| Compound | Method | Remark | Decadic logarithm of the forward rate coefficient in s⁻¹ at 200 °C | Decadic logarithm of the forward rate coefficient in s⁻¹ at 300 °C | Decadic logarithm of the forward rate coefficient in s⁻¹ at 400 °C |
|---|---|---|---|---|---|
| the reaction SiBr3* → SiBr2* + Br* on Mo(321) | harmonic transition-state theory on RPBE//rev-vdW-DF2 | a reactant or product has no intact minimum; further bonds break past the saddle | 11.6 | 11.8 | 11.9 |